According to MACE-MPA-0 (machine-learned potential), the lanthanum manganese titanium germanide LaMnTiGe₂ in I-4m2 has a single-crystal elastic constant C44 of 57.73 GPa, a Hill-averaged Poisson ratio of 0.260, an isotropic aggregate VP of 4.800 km s⁻¹, a speed of sound (shear waves, polycrystal) of 2.732 km s⁻¹ and a Debye temperature from elastic wave velocities of 334.0 K.